formula	space group	theory	remark	calculated band gap [eV]	lab value
NiZnCaF₆	P4₂nm	HSE06	-	6.5	-
CuNa₂CsBr₄	Cmcm	HSE06	-	3.9	-
LuSF	R3̄m	HSE06	-	3.4	-
Np₂HgRb₂Se₆	C2/m	HSE06	-	2.0	-
CuKPO₄	Pbca	HSE06	-	4.0	-
MnCaGe	P4/nmm	HSE06	-	0.6	-
K₂In₂B₂P₄O₁₈H₂	P1̄	r²SCAN	-	5.1	-
Sr2La2CoW2O12	R-3m	r²SCAN+U	-	2.3	-
NiY₅Se₄	I4/m	HSE06	-	0.0	-
FeSCl₇	P2₁/c	r²SCAN+U+rVV10	-	2.8	-
tetragonal TcCsO₄	-	HSE06	-	5.1	-
K3ErBi2S6	C2/m	HSE06	4f levels left out	2.8	-
Ga₆Fe₆Sc	Immm	r²SCAN	-	0.0	-
ScCa₂LiTe₄	P2/m	HSE06	-	1.2	-
Ti₂O₃	P1̄	HSE06	-	1.7	Ti2O3 (corundum, R-3c): band gap 0.1 eV (approximate, low-temperature insulating phase)
NpZnYO₆	P3̄1c	HSE06	-	2.9	-
Sr3Y2UP6	C2/m	HSE06	-	1.4	-
SnGeO₄	I4₁md	HSE06	-	3.1	-
ULa₃K₃S₈	R3̄m	HSE06	-	2.4	-
AlSc₆As₂	P6̄2m	r²SCAN	-	0.0	-
Ni₂Ge₃O₈	C2/m	HSE06	-	4.2	-
MoFeGaC	P-3m1	r²SCAN	-	0.0	-
Fr₂HF₄	P4/mmm	HSE06	-	4.3	-
TaSrO₃	Imma	HSE06	-	0.0	-